amorphous Si3N4 surface with 4.3 NH2 nm⁻² and 4.3 NH nm⁻², tetrakis(dimethylamido)hafnium adsorbed on a full inhibitor layer of phenol (bound by phenol → C6H5O* + H*; 1.7 per nm²), less one molecule per cell,, 1.16 nm² cell, gas at 10 Pa | transition-state theory on rev-vdW-DF2//r2SCAN+rVV10 (remark: not checked against measurements; one patch of a glass that a learned potential made; the slab has a lower form; with estimated vibrations) | log10 of the fractional coverage of physisorbed or chemisorbed intact molecules in equilibrium with the gas at 250 °C, not counting reactions -10.0